Computed values

| Crystal | Symmetry | Case | Functional | Remark | Surface energy [J/m2] |
|---|---|---|---|---|---|
| Ir2BaP2 | P3221, No. 154 | (10-12) surface plane | r2SCAN | - | 1.1 |
| Ti2CBi2 | R-3m, No. 166 | (0001) surface plane | vdW-DF-cx | - | 0.2 |
| SnNiZr | Pnma, No. 62 | (201) surface plane | r2SCAN | perhaps lowered by a distortion | 1.6 |
| Pb26RbSe26F | Fm-3m, No. 225 | (100) surface plane | r2SCAN | - | 0.2 |
| HfAs2O7 | C2, No. 5 | (201) surface plane | r2SCAN | - | 0.9 |
| RuFeTiSi | F-43m, No. 216 | (111) surface plane, no spin | r2SCAN | may be polar | 3.3 |
| NbHfSc2C2N2 | Cmmm, No. 65 | (010) surface plane | r2SCAN | - | 1.5 |
| InPb2Te2Br | Immm, No. 71 | (010) surface plane | r2SCAN+rVV10 | - | 0.3 |
| Ni2CaAs2 | I4/mmm, No. 139 | (001) surface plane, no spin | r2SCAN | - | 0.9 |
| Ni5BeGe3 | P63/mcm | (10-10) surface, no spin | r2SCAN | - | 1.1 |
| ZrAlTe2 | P-3m1, No. 164 | (10-12) surface plane | r2SCAN | - | 0.2 |
| Li4MoO5 | P-1 | (010) surface | r2SCAN+U | may be polar | 0.9 |
| BeZrSi | P63/mmc, No. 194 | (10-11) surface plane | r2SCAN | - | 2.3 |
| Ga2PtCa6 | P-62m, No. 189 | (21-30) surface plane | r2SCAN | - | 0.6 |
| β-WSnO4 | - | (211) surface plane | r2SCAN | - | 0.3 |
| Ga2Mg21Ca11Na2O36 | P3m1, No. 156 | (10-11) surface plane | r2SCAN | may be polar | 1.9 |
| Os3Mn2Si | Cmcm, No. 63 | (132) surface plane | r2SCAN | - | 2.7 |
| Zn2Ca4As2Te3 | P-3m1, No. 164 | (10-14) surface plane | r2SCAN | - | 0.4 |
| Pt2W2C | P-3m1, No. 164 | (01-12) surface plane | r2SCAN | - | 1.5 |
| In2SeS | Pmn21 | (110) surface | r2SCAN+rVV10 | - | 0.5 |
| OsW3Zr2 | R-3m, No. 166 | (11-23) surface plane | r2SCAN | - | 3.0 |
| Ni3AuN | Pm-3m | (310) surface | r2SCAN | - | 1.8 |
| WAl4 | Cm | (021) surface | r2SCAN | - | 1.6 |
| NiO2 | Fd-3m | (100) surface, no spin | r2SCAN+U | - | 1.6 |
| Cd4GeS6 | Cc, No. 9 | (100) surface plane | r2SCAN | - | 0.4 |
| Hf2TiO6 | P21/c | (013) surface | r2SCAN | - | 1.3 |
| BeTa3B5 | Amm2, No. 38 | (110) surface plane | r2SCAN | - | 2.4 |
| SnHfRh2 | P63/mmc, No. 194 | (10-12) surface plane | r2SCAN | - | 1.6 |
| VTi2O6 | C2/m, No. 12 | (013) surface plane | r2SCAN+rVV10 | - | 0.8 |
| Bi2Au2LaCs | P63/mmc, No. 194 | (0001) surface plane | r2SCAN | - | 0.3 |
| Pt2IrTi | P4/mmm, No. 123 | (111) surface plane | r2SCAN | - | 2.3 |
| ordered SrGe0.5Si0.5 | Amm2, No. 38 | (001) surface plane | r2SCAN+rVV10 | - | 0.5 |